First-principles data

Q: What does PBEsol ΔSCF on r2SCAN+rVV10 geometries give for an O atom (bonded to C, and to Si of the surface) of intact adsorbed acetylacetone (enol) on dehydrated a-SiO₂ (strained, exposed Si sites, 1.4 free OH nm⁻²) (0.69 nm⁻² coverage) (remark: its lab check passed, but had no case like this; one small patch, and a learned potential made the glass; the surface is metastable, as it has a lower form; at best metastable, as a reacted form is lower)?
A: The O 1s binding energy (referenced to the vacuum level of the adsorbate-free surface, calibrated to one measured line) is 538.82 eV and the XPS chemical shift of O 1s from the substrate component is 0.64 eV.